Simulation summary

With r2SCAN+rVV10, we obtain for the reaction O-H* + Hf(NEtMe)4 → O-Hf(NEtMe)3* + HNEtMe (Hf(NEtMe)4 = tetrakis(ethylmethylamido)hafnium) at a full inhibitor layer of butylphosphonic acid (bound by BuPO3H2 + OH* → PC4H10O3* + H2O; 3.4 per nm²), less one molecule per cell, on amorphous SiO2 with 4.1 OH/nm² (1.45 nm² supercell) (remark: not checked against measurements; one patch of a glass that a learned potential made; the separated products may be too high; the slab has a lower form) a reaction energy including product desorption, relative to the separated reactants of -1.01 eV.
Calculations on an O atom (bonded to 1 Ga and 3 Zn at 1.88 to 2.13 Å) in non-crystalline InGaZnO4 formed by cooling at 3 kelvin per picosecond (quenched, defect-free, sample ID 8) with r2SCAN with semicore states (remark: such values missed their lab check; a learned potential made the glass) yield a ¹⁷O QCC (C_Q) of 2.43 MHz.